SevenNet-0 (machine-learned potential) run on MgZnHfSe4 (No. 12) finished: shear modulus (VRH average) = 12.51 GPa, Hill-averaged Young's modulus = 33.40 GPa
PET-OMAD-S (machine-learned potential) run on ordered GaP0.5Sb0.5 (No. 115), on the lattice of Ga2AsSb finished: shear modulus (VRH average) = 33.35 GPa, Hill-averaged Young's modulus = 80.05 GPa, second-order elastic constant C11 = 95.61 GPa, second-order elastic constant C12 = 9.66 GPa, second-order elastic constant C13 = 28.02 GPa, second-order elastic constant C33 = 77.88 GPa
PET-OMat-S+D3(BJ) (machine-learned potential) run on ordered In0.5Al0.5Sb (No. 115) finished: shear modulus (VRH average) = 21.57 GPa, Hill-averaged Young's modulus = 55.88 GPa, energy relative to the P3m1 phase = -7.79 meV per atom, Poisson's ratio (Voigt–Reuss–Hill average) = 0.295, empirically estimated Vickers hardness = 3.257 GPa, isotropic aggregate VP = 3.849 km/s
SevenNet-l3i5 (machine-learned potential) run on NiCoB2 (No. 11) finished: shear modulus (VRH average) = 87.36 GPa, Hill-averaged Young's modulus = 238.6 GPa, Poisson's ratio (Voigt–Reuss–Hill average) = 0.366, isotropic aggregate VP = 7.533 km/s, S-wave velocity of the polycrystalline material = 3.466 km/s, ΘD (elastic) = 582.5 K
PET-OMat-S (machine-learned potential) run on Hf3Ta2Ga3 (No. 193) finished: shear modulus (VRH average) = 76.83 GPa, Hill-averaged Young's modulus = 194.9 GPa, second-order elastic constant C11 = 246.9 GPa, second-order elastic constant C12 = 121.2 GPa, second-order elastic constant C13 = 52.45 GPa, second-order elastic constant C33 = 318.1 GPa
PET-OMat-S (machine-learned potential) run on TaSiC2 (No. 186) finished: shear modulus (VRH average) = 88.55 GPa, Hill-averaged Young's modulus = 230.2 GPa, second-order elastic constant C11 = 343.4 GPa, second-order elastic constant C12 = 109.9 GPa, second-order elastic constant C13 = 113.3 GPa, second-order elastic constant C33 = 367.4 GPa
PET-OMAD-S (machine-learned potential) run on GaTaC2 (No. 186) finished: shear modulus (VRH average) = 59.50 GPa, Hill-averaged Young's modulus = 159.4 GPa, second-order elastic constant C11 = 279.4 GPa, second-order elastic constant C12 = 143.5 GPa, second-order elastic constant C13 = 99.38 GPa, second-order elastic constant C33 = 252.3 GPa
SevenNet-l3i5 (machine-learned potential) run on CdTa2O6 (No. 136) finished: shear modulus (VRH average) = 69.78 GPa, Hill-averaged Young's modulus = 185.9 GPa, second-order elastic constant C11 = 234.7 GPa, second-order elastic constant C12 = 155.1 GPa, second-order elastic constant C13 = 140.6 GPa, second-order elastic constant C33 = 331.4 GPa